{"compound": "Na2ThBr3Cl3", "space_group": "P31m", "method": "DFT (LDA)", "remark": "doubtful", "hole effective mass (harmonic mean over directions) [m₀]": 2.036}
{"compound": "rhombohedral Mg3ZnSTe3", "space_group": "R3m", "method": "r2SCAN+D4", "hole effective mass (harmonic mean over directions) [m₀]": 0.393}